Simulation summary

Crystal	Space group	System	Functional	Remark	Result
CH3CH2OH on (111)-oriented iridium with a preadsorbed MeCp density of 1.9 × 10¹⁴ cm⁻²	-	A = 1.61 nm²	RPBE//rev-vdW-DF2	the same calculation in rev-vdW-DF2 missed its lab check on clean surfaces	E_ads (negative if bound) 0.34 eV
4H-SiC	P63mc	vanadium (V, which isn't a vacancy) on Si's site next to a vacancy of Si, on the hexagonal site of Si and the quasi-cubic site of Si, net spin 1 μB at charge -2 and 0 μB at charge -3	HSE06 hybrid DFT	the spin is unsure; may be a broken-symmetry spin state; such values missed their lab check	emission bandwidth at 0 K for hole capture by a center of charge -3 0.36 eV
amorphous indium zinc oxide with an atomic In:Zn ratio of 1:5	-	Zn atom (bonded to 4 O; to 5 O without the defect; 2.56 Å from the defect) at an O vacancy holding one H (charge +1; as H on metal; the missing O was bonded to 4 Zn; nearest metals Zn at 1.9 Å, Zn at 1.9 Å, Zn at 2.1 Å, Zn at 2.6 Å and Zn at 3.2 Å)	LAK on r2SCAN geometries	such values missed their lab check; a learned potential made the glass	⁶⁷Zn quadrupole coupling constant (C_Q) 40.5 MHz
amorphous In-Ga-Zn oxide (In:Ga:Zn = 4:2:3)	-	O atom (bonded to 2 In, 1 Ga and 1 Zn; 3.08 Å from the defect) at an O vacancy with one H 2.2 Å away (charge -1; as H on metal; the missing O was bonded to 1 In, 1 Ga and 2 Zn; the metals nearest to the vacant site are Zn at 1.4 Å, Ga at 1.5 Å, Zn at 2.0 Å, In at 2.4 Å and Zn at 3.4 Å)	r2SCAN meta-GGA	not checked against measurements; a learned potential made the glass; it may ionize in a larger cell; metals trap two of the electrons, and in HSE06 such forms are almost never as stable as charge +1; without the cell's charged background, about 0.2 eV higher per unit of positive charge; with the core hole its sign may differ	initial-state contribution to the O 1s binding energy shift from the average over O atoms in the defect-free film 0.00 eV; change in the atom's initial-state O 1s binding energy on introducing the defect -0.19 eV
Si-I	-	complex formed by a substitutional As impurity and a substitutional As impurity (As_Si–As_Si), total magnetization (μB): 1 for q = +1, 0 for q = 0	HISS	it has rearranged away from the named sites; the pair isn't bound at some charges; this method missed its lab check	(+1/0) defect level above the top of the valence band 1.09 eV; (+1/0) defect level below the bottom of the conduction band 0.33 eV
scission of surface-bound AlH2(CH3) into surface-bound AlH2 and CH3 on the Al/Ru termination of RuAl(110)	-	-	rev-vdW-DF2	this method puts whole depositions too far uphill; a bond is so stretched that an adsorbate may be little more than its pieces	reaction energy with each species adsorbed separately 0.80 eV
wurtzite AlN	-	complex formed by C incorporated on the N sublattice and Hf incorporated on the Al sublattice (C_N–Hf_Al), charge +1, spin 1/2, about C3v symmetry, nucleus: Hf with 3 N at 2.02 to 2.03 Å and 1 C at 2.09 Å, part of the defect, 2.09 Å from the atom with the most spin	r2SCAN on HSE06 geometries	-	site spin magnetisation (Voronoi-cell integration) 0.128 electrons
one Hf adatom on free-standing monolayer h-BN with a tetravacancy (one N and its three neighbours removed) with O substituted at all 6 rim sites	-	-	r2SCAN+rVV10	not checked against measurements; assumes that the spin changes freely	penetration barrier through the sheet from the landing site 0.48 eV
monoclinic HfO2	P21/c	Ba on Hf's site next to interstitial Li, charge 0, spin 1/2, about C1 symmetry, nucleus: O with 3 Hf at 2.04 to 2.12 Å, 2.63 Å from the atom with the most spin	r2SCAN on HSE06 geometries	this charge is never the stable one; in a test radical the isotropic part was over 25% off the all-electron value	¹⁷O isotropic hyperfine coupling constant -8.79 MHz; anisotropic ¹⁷O hyperfine coupling constant b (A∥ = a + 2b) -5.58 MHz
amorphous Ga2O3 (a-Ga2O3)	-	Ga atom (with a share of the trapped electrons; neighbours O at 1.90, 1.93 and 1.97 Å; nearest metal Ga at 2.50 Å; 1.87 Å from the defect) at an O vacancy holding one H (charge -1; as H on metal; the missing O was bonded to 3 Ga; nearest metals Ga at 1.7 Å, Ga at 1.9 Å, Ga at 2.1 Å, Ga at 3.1 Å and Ga at 3.3 Å)	LAK ΔSCF on r2SCAN geometries	not checked against measurements; a learned potential made the glass; metals trap two of the electrons; includes a lasting rearrangement of the glass; without the cell's charged background, about 0.2 eV higher per unit of positive charge	ΔE_B(Ga 2p) with respect to the pristine-film Ga average -0.26 eV
HfO2:Sr (Pca2₁, 6.25% cation-site substitution, 3.12% of O sites vacant for charge balance)	-	epitaxially strained to the (111) plane of the polar phase at 0% biaxial strain, in its own lowest-energy orientation, single Hf30Sr2O62 SQS	DFT (PBEsol)	not checked against measurements	shortest edge length of the pseudo-cubic unit cell 5.023 Å; intermediate pseudocubic lattice parameter 5.094 Å; max(a_pc, b_pc, c_pc) 5.252 Å
Se vacancy with one N atom added, near the a-Al2O3/ML-WSe2 interface	-	d = 1.6 Å from interface 1 into ML WSe2	HSE06+D3(BJ)	one site in one model; includes a wider rearrangement of the stack; not checked against measurements	ΔE_rxn for passivation against N2 molecules at a mid-gap E_F of monolayer WSe2 (negative exothermic) -2.14 eV; passivation reaction energy (negative if exothermic) from NH3, releasing 3/2 H2 (Fermi level at mid-gap of monolayer WSe2) -1.02 eV
B-substituted ZnO (P63mc, Zn-site dopant fraction 1.39%, dopant density 5.9×10²⁰ cm⁻³)	-	periodic dopants in charge state q = 0, undoped lattice parameters from r2SCAN, w/o SOC	TASK on r2SCAN geometries	not checked against measurements	free-electron-to-donor ratio n/N_D 1
a free-standing (0001) film of 6 cation layers cut from hexagonal (P-3m1) La2O3	-	indexed on a 3.9 × 3.9 × 6.1 Å cell, 2×2 cell, bare, doped with 1 Sc for La per 53 Å² cell, dopants in the outermost cation layer	PBEsol on r2SCAN+rVV10 geometries	the same calculation in r2SCAN+rVV10 missed its lab check; includes a lasting rearrangement of the host	ΔE_seg from the slab center, negative if favorable -0.129 eV per Sc
bare rutile-phase TiO2 (110) substrate	-	C atom (in C5H7O2; bonded to 3 H and C; one of 2 alike) of reacted acetylacetone (enol) (split into C5H7O2 (on Ti) and H (on O)), adsorbate coverage of 0.87 per nm²	r2SCAN ΔSCF on r2SCAN+rVV10 geometries	other products may be lower	BE(C 1s) relative to E_vac of the surface prior to adsorption (single-line experimental calibration) 290.86 eV
reaction HI* + O* → OH* + I* on Al-terminated D023-ZrAl3(110)	-	-	harmonic transition-state theory on rev-vdW-DF2	this method missed its lab check on barriers; no saddle was found on the path	log10 of the forward rate constant in site⁻¹ s⁻¹ at 200 °C and unit coverages 11.4; log10 of the forward rate constant in site⁻¹ s⁻¹ at 300 °C and unit coverages 11.7; log10 of the forward rate constant in site⁻¹ s⁻¹ at 400 °C and unit coverages 12.0; log10 of the backward rate constant in site⁻¹ s⁻¹ at 300 °C and unit coverages 1.1
unsupported (011) nanosheet comprising 8 cationic layers of m-Hf0.5Zr0.5O2 (P21/c)	-	alternating planes of hafnium and zirconium, uptake of 1 HF per 38 Å² cell on each face	r2SCAN+rVV10	not checked against measurements; sensitive to the arrangement of H	mean cation Bader charge Q_B in cation layer 7 from the higher-vacuum-level side 2.66 e; mean cation Bader charge Q_B in cation layer 8 from the higher-vacuum-level side 2.66 e
OH⁻/N(CH3)4⁺ attack on the Si–N bond of Si(OSiH3)3–NHSiH3 (SiON cluster model) in water	-	with 3 extra water molecules treated explicitly, 1 mol L⁻¹ preassembled etchant, via an associative pathway	PBE0-D3(BJ)/SMD//B3LYP-D4	this method missed its lab check; ωB97M-V's Si-N barriers are far below those from measured etch rates	Δ‡G at 25 °C (greatest increase from the reactants or any preceding local minimum) 44.7 kJ/mol; base-10 logarithm of the per-bond Eyring rate in s⁻¹ at 25 °C and a pre-associated etchant concentration of 1 mol L⁻¹ 5.0
amorphous InGaZnO_x (In/Ga/Zn molar ratio 1/2/1)	-	O atom (bonded to 2 Ga and 1 Zn at 1.82 to 1.97 Å), sample 5, generated by quenching, no defect introduced	HSE06 on r2SCAN geometries	such values missed their lab check; a learned potential made the glass; the sign means little, as η is near 1	¹⁷O quadrupolar coupling constant C_Q -5.55 MHz
Ag hopping along the Cu/TiN coincidence interface (Cu(111) ∥ TiN(111), N-terminated)	-	lattices matched 4:3 by surface cells, in-plane rotation 30°, TiN lattice strained to fit by -2.4% and -2.4%	RPBE	the same calculation in r2SCAN missed its lab check; an idealized interface	E_m of the Ag–vacancy complex on Cu sites, ∥ [-101] 0.59 eV; E_m of the Ag–vacancy complex on Cu sites, ∥ [1-21] 0.59 eV
reaction Rh(EtCp)(chd)(g) + 7 NH3(g) → Rh(s) + C6H6(g) + 7 HCN(g) + 25/2 H2(g)	-	chd: 1,3-cyclohexadiene	ωB97M-V with measured sublimation enthalpies	this method missed its lab check	reaction enthalpy at 298 K 12.41 eV
single Ti adatom on monolayer h-BN under 1.5% of biaxial tension	-	-	rev-vdW-DF2	the same calculation in r2SCAN+rVV10 missed its lab check on barriers; a closer site of lower spin may have been missed	E_d (hopping, easiest direction) 0.209 eV
H/GaN(0001), with the reaction site excluded from the H coverage	-	reaction H2O(g) + CH3* → OH* + CH4(g) (exchange with a surface group; the molecule's H atom bonds to the surface group's C atom, and the rest of the molecule stays on the surface) at a surface Ga atom, 3/4 ML H, with an H-terminated Ga neighbour, 1.05 nm² supercell	transition-state theory on rev-vdW-DF2//r2SCAN+rVV10	not checked against measurements	base-10 logarithm of the per-site rate (s⁻¹, per free site) of barrier crossing from the gas at 1 Torr and 700 °C 4.0; base-10 logarithm of the per-site rate (s⁻¹, per free site) of barrier crossing from the gas at 1 Torr and 900 °C 3.7; base-10 logarithm of the per-site rate (s⁻¹, per free site) of barrier crossing from the gas at 1 Torr and 1100 °C 3.6; log10 of the rate constant in s⁻¹ from the adsorbed state at 700 °C 9.2; log10 of the rate constant in s⁻¹ from the adsorbed state at 900 °C 9.8; log10 of the rate constant in s⁻¹ from the adsorbed state at 1100 °C 10.2
clean strained-Si (001) surface (2×1, +1.5% in-plane strain)	-	neutral Al atom on Si's site, surface supercell of 2.44 nm²	r2SCAN+rVV10	a bare dimer is flat rather than buckled in some state; on this stretched face a flat dimer may be lower	mean Al–host bond length in the ninth atomic layer 2.43 Å